DFT results

- Fe3Ge2La (P63/mmc, #194), treated as non-magnetic: DFT-PBEsol average volume per atom 16 Å^3/atom